Simulation summary

- the reaction CH2OH* → CHOH* + H* on Ru(10-11): rev-vdW-DF2 (remark: this method missed its lab check) barrier height from the adsorbed reactant to the transition state 0.34 eV
- CH₂C(ads) → CH₂(ads) + C(ads) on Rh(111): RPBE//rev-vdW-DF2 barrier height from the adsorbed reactant to the transition state 1.66 eV
- the reaction CHCHCHCC* → CHCHCC* + CH* on Cu(111): rev-vdW-DF2 (remark: this method missed its lab check) barrier height from the adsorbed reactant to the transition state 1.69 eV
- bond-breaking step H₂O* → OH* + H* on oxygen-precovered iridium (111), 5.8 O nm⁻², simulation cell of 1.03 nm² in the surface plane: rev-vdW-DF2 (remark: this method missed its lab check on clean surfaces' barriers) barrier height from the adsorbed reactant to the transition state 1.06 eV, reverse reaction barrier with respect to separately adsorbed products 0.60 eV, transition-state destabilization relative to the clean surface, both energies referenced to the gas (positive = less stable) 0.02 eV
- decomposition of adsorbed cyclo[C(CCH)CCHCHCHCH] to adsorbed cyclo[C(C)CCHCHCHCH] and adsorbed CH on Mo(110): r2SCAN+rVV10//rev-vdW-DF2 (remark: the same calculation in rev-vdW-DF2 missed its lab check) barrier height from the adsorbed reactant to the transition state 1.16 eV
- chlorine transfer from adsorbed MoOCl₂ to the Si-terminated (101̄1) surface of hexagonal MoSi₂ to form adsorbed MoOCl: optB88-vdW//rev-vdW-DF2 (remark: the same calculation in rev-vdW-DF2 missed its lab check) barrier height from the adsorbed reactant to the transition state 0.94 eV
- decomposition of chemisorbed or physisorbed CH₃CHCH₂ to surface-bound CH₃CHCH and H on Al/Ni-terminated NiAl(110): RPBE//rev-vdW-DF2 (remark: the reactant is unbound in this method, so this means little) barrier height from the adsorbed reactant to the transition state 0.94 eV
- reaction Ti(N(CH3)2)3(Cp)* → Ti(N(CH3)2)2(Cp)* + N(CH3)2* on Si-terminated C49-TiSi2(021) (axes a < c < b): optB88-vdW//rev-vdW-DF2 (remark: the same calculation in rev-vdW-DF2 missed its lab check) barrier height from the adsorbed reactant to the transition state 0.69 eV, Ea,app (from the gas-phase reactant) -0.65 eV